DFT results

Formula & Symmetry & System & Functional & Remark & Result \\
\hline
Zr2Ir3In2 & #166 & Pt replacing Ir (Pt_Ir) (11-fold site), with 8.33% platinum & HSEsol & - & D(E) averaged from about 0.4 eV below to about 0.4 eV above EF 0.207 states/eV per atom \\
ZnRu7Si8 & #65 & middle impurity pair & r²SCAN & - & D(E) averaged from about 0.4 eV below to about 0.4 eV above EF 0.226 states/eV per atom; pair association energy (negative favors association) -0.134 eV \\
TaWS2Se2 & #160 & Te replacing Se (Te_Se) (next to 3 W), substitution level 1/8 & HSE06+D3(BJ) & doubtful: the average over energy may be far from the value at the Fermi level itself, and can even change the other way & D(E) averaged from about 0.4 eV below to about 0.4 eV above EF 0.264 states/eV per atom \\
Ni6AuCu2Sn3 & #139 & - & r²SCAN+rVV10 & - & D(E) averaged from about 0.4 eV below to about 0.4 eV above EF 0.533 states/eV per atom \\
anti-NiAs-type NbN & - & Rh replacing Nb (Rh_Nb), substitution level 1/18 & HSEsol & - & D(E) averaged from about 0.4 eV below to about 0.4 eV above EF 0.133 states/eV per atom \\
MoPt3Ni3 & #176 & - & HSE & - & D(E) averaged from about 0.4 eV below to about 0.4 eV above EF 0.527 states/eV per atom \\
Sc2S & #186 & Se replacing S (Se_S), substitution level 1/8 & r²SCAN & - & D(E) averaged from about 0.4 eV below to about 0.4 eV above EF 0.917 states/eV per atom \\
AuGeAs2 & #122 & Ag replacing Au (Ag_Au), substitution level 1/8 & GGA-PBEsol & - & D(E) averaged from about 0.4 eV below to about 0.4 eV above EF 0.413 states/eV per atom \\
Ta3RuSe8 & #8 & As replacing Se (As_Se) (site 2 of 4), substitution level 1/16 & OFR2 & - & D(E) averaged from about 0.4 eV below to about 0.4 eV above EF 0.442 states/eV per atom \\
NbW3 & #131 & neutral missing W atom (v_W) (12-fold site), 32 atoms per supercell & BEEF-vdW & - & D(E) averaged from about 0.4 eV below to about 0.4 eV above EF 0.692 states/eV per atom \\
Co2AuSe4 & #141 & neutral missing Co atom (v_Co), 28 atoms per supercell & MS1 & - & D(E) averaged from about 0.4 eV below to about 0.4 eV above EF 0.443 states/eV per atom \\
Ti2WNb2C5 & #160 & Sn replacing Nb (Sn_Nb) (site 2 of 2), substitution level 1/8 & r²SCAN+SOC & doubtful: the cells may differ in a second way, such as a distortion that only some of them made, so their differences needn't come from the stated change & D(E) averaged from about 0.4 eV below to about 0.4 eV above EF 0.296 states/eV per atom \\
TiNi6Zn & P4/mmm & Fe substituting for Ni (site 2 of 2), 1 in 24 & r²SCAN & - & D(E) averaged from about 0.4 eV below to about 0.4 eV above EF 0.595 states/eV per atom; spin polarisation near the Fermi level -51.07 %; total spin moment per cell 7.591 μ_B; maximum local spin moment 3.037 μ_B \\
SrPtNiGa2 & #129 & neutral Ni on the Ga site (Ni_Ga) (4-fold site), 30 atoms per supercell & MS1 & - & D(E) averaged from about 0.4 eV below to about 0.4 eV above EF 0.540 states/eV per atom \\
Pt3SeS3Te2 & #156 & neutral Li interstitial defect (Li_i), 36 atoms per supercell & SG4 & - & D(E) averaged from about 0.4 eV below to about 0.4 eV above EF 0.330 states/eV per atom \\
Ba4Mg3Ag & #123 & Au replacing Mg (Au_Mg) (14-fold site), substitution level 1/12 & LDA & - & D(E) averaged from about 0.4 eV below to about 0.4 eV above EF 0.893 states/eV per atom \\
TiCuAl6 & #123 & W replacing Ti (W_Ti), substitution level 1/4 & r²SCAN & - & D(E) averaged from about 0.4 eV below to about 0.4 eV above EF 0.491 states/eV per atom \\
LaPd8Cu4 & #12 & neutral Pd interstitial (Pd_i), 26 atoms per supercell & HSE & - & D(E) averaged from about 0.4 eV below to about 0.4 eV above EF 0.304 states/eV per atom \\
Mn2AgAuCu2Al2 & #115 & - & GGA-PBEsol & doubtful & D(E) averaged from about 0.4 eV below to about 0.4 eV above EF 0.353 states/eV per atom; spin polarisation near the Fermi level -20.33 % \\
Hf2Zr2NbS10 & #164 & neutral missing Hf atom (v_Hf), 45 atoms per supercell & r²SCAN+SOC & doubtful: the cells may differ in a second way, such as a distortion that only some of them made, so their differences needn't come from the stated change & D(E) averaged from about 0.4 eV below to about 0.4 eV above EF 0.119 states/eV per atom \\
Ba3LaSn2O9 & #164 & Al replacing Sn (Al_Sn), substitution level 1/4 & vdW-DF2 & - & D(E) averaged from about 0.4 eV below to about 0.4 eV above EF 0.743 states/eV per atom \\
Zr4AsSe2S3 & #12 & - & LDA & - & D(E) averaged from about 0.4 eV below to about 0.4 eV above EF 0.425 states/eV per atom \\
Ca2SnBi4 & #139 & - & HSEsol & - & D(E) averaged from about 0.4 eV below to about 0.4 eV above EF 0.403 states/eV per atom \\
CaNi3CuB & P6/mmm & - & LDA & - & D(E) averaged from about 0.4 eV below to about 0.4 eV above EF 0.379 states/eV per atom \\
La2ScZn & #99 & neutral H interstitial defect (H_i), 32 atoms per supercell & LDA & - & D(E) averaged from about 0.4 eV below to about 0.4 eV above EF 1.186 states/eV per atom \\
Ti2Ni3Si4 & #164 & Hf replacing Ti (Hf_Ti), substitution level 1/8 & HSE & - & D(E) averaged from about 0.4 eV below to about 0.4 eV above EF 0.290 states/eV per atom \\
SrLaGa2 & #2 & neutral Ga interstitial (Ga_i), 32 atoms per supercell & vdW-DF-cx & - & D(E) averaged from about 0.4 eV below to about 0.4 eV above EF 0.763 states/eV per atom \\
ZrTiN2 & P4mm & - & LAK & - & D(E) averaged from about 0.4 eV below to about 0.4 eV above EF 0.390 states/eV per atom \\
PtCoO2 & #166 & - & WC & - & D(E) averaged from about 0.4 eV below to about 0.4 eV above EF 0.258 states/eV per atom \\
ScAgGa & #187 & neutral Ag on the Ga site (Ag_Ga), 36 atoms per supercell & r²SCAN & - & D(E) averaged from about 0.4 eV below to about 0.4 eV above EF 0.576 states/eV per atom \\
CuMn2Ge2 & #51 & - & GGA-PBEsol & - & D(E) averaged from about 0.4 eV below to about 0.4 eV above EF 0.597 states/eV per atom; spin polarisation near the Fermi level -9.29 %; maximum local spin moment 1.795 μ_B \\
CaLa2CSn & #123 & neutral missing Sn atom (v_Sn), 30 atoms per supercell & r²SCAN+SOC & - & D(E) averaged from about 0.4 eV below to about 0.4 eV above EF 0.388 states/eV per atom \\